## reaction Ti(N(CH3)2)2(NH2)(Cp)* → Ti(HN(CH3)2)(N(CH3)2)Cp(NH)* on N/Ti-terminated TiN(100)
optB88-vdW//rev-vdW-DF2 results
remark: this method puts whole depositions too far uphill
reaction energy (each species adsorbed separately): 0.62 eV

## hydroxyl-terminated α-Al2O3(0001) at a bridging OH coverage of 15.3 nm⁻², surface O atom (bonded to H and 2 Al, and to In of the adsorbate; donating 2 H bonds to O; 0.2 Å above the adsorbate-free surface's top heavy atom) beside intact adsorbed In(acac)3, surface concentration Γ = 0.73 nm⁻²
PBEsol ΔSCF on r2SCAN+rVV10 geometries results
remark: its lab check passed, but had no case like this
core-level O 1s binding energy (from the vacuum level of the adsorbate-free surface, calibrated to one measured line): 536.07 eV
core-level O 1s binding-energy shift (relative to the substrate's own line): 1.73 eV

## monoclinic zirconium oxide, zirconium-site osmium (OsZr), charge -3, spin 1/2, about C1 symmetry, nucleus: O with 1 Os at 2.01 Å and 3 Zr at 2.09 to 2.24 Å, 2.01 Å from the atom with the most spin
r2SCAN on HSE06 geometries results
remark: this charge is never the stable one
net spin on the atom (in its Voronoi cell): 0.062 electrons

## α-cristobalite SiO2(101) with a surface chlorine density of 4.9 nm⁻², etch step (*O)2SiCl2 + HF(g) → (*O)SiCl2F + *OH (HF breaking the Si-O back bond; once the site has reacted with 1 HCl), 1.63 nm² supercell
rev-vdW-DF2//r2SCAN+rVV10 results
remark: r2SCAN+rVV10 missed its lab check on barriers
activation barrier (from the adsorbed state): 1.25 eV
transition-state energy (relative to the separated reactants): 1.06 eV
reverse barrier: 0.78 eV
overall barrier (largest rise from any state to a later one): 1.25 eV

## surface reaction Ni(CH2CHCH2)* + H* → Ni* + CH3CHCH2* on the Al-terminated Ni2Al3(10-11) surface
rev-vdW-DF2 results
remark: this method missed its lab check; the surface itself rearranges; the saddle is only one stage's, and another may be higher; DFT didn't follow the whole path
activation barrier from the separately adsorbed reactants: 1.30 eV

## amorphous multicomponent oxide with In, Ga and Zn cations in a mole ratio of 2:1:1, O atom (bonded to 2 In and 1 Ga; 3.38 Å from the defect) at an O vacancy with one H 2.6 Å away (charge -1; as H on metal; the missing O was bonded to 3 In; the metals nearest to the vacant site are In at 1.7 Å, In at 1.8 Å, In at 2.3 Å, In at 3.1 Å and Ga at 3.4 Å)
r2SCAN meta-GGA results
remark: such values missed their lab check; a learned potential made the glass; it may ionize in a larger cell; metals trap two of the electrons, and in HSE06 such forms are almost never as stable as charge +1
quadrupole coupling C_Q of ¹⁷O: 4.93 MHz
field-gradient asymmetry η: 0.77

## amorphous indium-gallium oxide (1:5 In:Ga), O atom (bonded to 2 In and 2 Ga; 3.28 Å from the defect) at interstitial H (charge +1; as a hydroxyl; nearest metals Ga at 2.2 Å, Ga at 2.5 Å, In at 2.6 Å, Ga at 2.8 Å and Ga at 3.0 Å)
r2SCAN meta-GGA results
remark: not checked against measurements; a learned potential made the glass; without the cell's charged background, about 0.2 eV higher per unit of positive charge; with the core hole its sign may differ
initial-state O 1s binding-energy shift (relative to its element's mean in the defect-free film): 0.17 eV
initial-state O 1s binding-energy shift (relative to the same atom without the defect): 0.36 eV

## NaCl-type Al0.67Sc0.33N with titanium substituting for 8.33% of the cations and carbon for 8.33% of the anions, relaxed lattice parameters and positions (zero stress), one Al28Sc16Ti4C4N44 SQS, no configurational averaging
r2SCAN+rVV10 results
remark: this method missed its lab check; sensitive to the k-mesh or electronic state
energy relative to the wurtzite phase: 64.4 meV per formula unit

## barium and tantalum co-doped o-HfO2 (Pbcn), dopant contents 6.25% Ba and 12.5% Ta of cation sites, relaxed lattice parameters and positions (zero stress), one Hf26Ta4Ba2O64 SQS, no configurational averaging
r2SCAN+rVV10 results
remark: not checked against measurements
shortest edge of the pseudocubic cell: 4.930 Å
middle edge of the pseudocubic cell: 5.229 Å
longest edge of the pseudocubic cell: 5.671 Å

## gas-phase reaction Ru(chd)(CO)2 + Si(OH)2(OSiH3)2 → RuH(OSi(OH)(OSiH3)2)(chd)(CO)2, second reactant: a molecular model of a geminal silanol; surface modeled: silica; chd: 1,3-cyclohexadiene
ωB97X-D3(BJ) results
remark: the new group bends back onto the metal, which a surface may not allow
H-O distance (broken bond, in the product): 2.59 Å
H-O Mayer bond order (broken bond, in the product): 0.00
Ru-H distance (new bond in the product): 1.57 Å
Ru-H Mayer bond order (new bond in the product): 0.85
Ru-O distance (new bond in the product): 2.07 Å
Ru-O Mayer bond order (new bond in the product): 0.48

## m-hafnium dioxide, defect pair of a vacancy on the oxygen sublattice and hafnium-site tungsten (VO–WHf), at the O site with 4 Hf neighbors (average distance 2.20 Å), spin moment 2 μB in the +2 charge state and 1 μB in the +1 charge state, with the +2 charge state in a metastable structure
HISS results
remark: such values missed their lab check
relaxation energy (charge +2, from the geometry of charge +1): 1.16 eV
Huang Rhys factor (charge +2, from the geometry of charge +1): 43
effective phonon energy (charge +2, along the +2/+1 configuration coordinate): 22 meV
relaxation energy (charge +1, from the geometry of charge +2): 1.19 eV
Huang Rhys factor (charge +1, from the geometry of charge +2): 40
effective phonon energy (charge +1, along the +2/+1 configuration coordinate): 25 meV

## rutile titanium(IV) oxide, oxygen-site fluorine (FO), total magnetization (μB): 0 for q = +1, 1 for q = 0
HISS results
remark: depends on the cell's size; the host also self-traps holes; from an extrapolated curve; such barriers missed their lab check, and real ones can be far lower
Marcus capture barrier (hole capture at charge 0): 0.86 eV